Q: What does DFT-PBEsol give for Ca_Y (13-fold site) in MgY2 [P4/mmm] (1 in 16)?
A: The substitution energy is 0.26 eV.

Q: What does DFT (LDA) give for Zn_Ag in Ag2GeSTe2 [Cm] (1 in 12) (remark: doubtful: it includes the strain energy of another functional's geometry)?
A: The substitution energy is -0.67 eV.

Task: estimate the BLYP result for Ba_K (next to 3 Bi and 6 K) in RbK2Bi [P-6m2] (1 in 12) (remark: doubtful: it includes the strain energy of another functional's geometry).
Answer: substitution energy -0.23 eV

Q: What does DFT-r2SCAN give for Fe substituting for Mn in thortveitite-type Mn2P2O7 [C2/m] (1 in 8) (remark: not the ground state)?
A: The substitution energy is 1.68 eV.